Simulation summary

formula; system; theory; remark; result
CH3NCH* → CH3N* + CH* on the Si-terminated TiSi(210) surface (b < c < a); -; rev-vdW-DF2; not checked against measurements; energy of reaction with all species adsorbed separately -0.82 eV
bare α-Al2O3(0001); -; r2SCAN+rVV10; a thin slab's edges, which may be those of its other face; "VBM energy with respect to the vacuum level -6.63 eV; E_CBM − E_vac -1.29 eV"
hydroxylated α-cristobalite SiO2(101) (single silanols, 4.9 OH/nm²); reaction O-H* + SiH2I2 → O-SiHI2* + H2 (first ligand exchange), A_cell = 1.63 nm²; r2SCAN+rVV10; charges from the smooth valence density; "Bader charge Q_B (reacting O, TS) -1.55 e; Bader charge Q_B (reacting Si, TS) 2.45 e"
Si at the symmetric Σ7 (21-30)[0001] tilt GB in hexagonal close-packed Ru; 1.64 solutes per nm² of boundary; r2SCAN; this method missed its lab check; E_seg at the most stable site (reference: most stable site in bulk Ru, negative = bound) -1.37 eV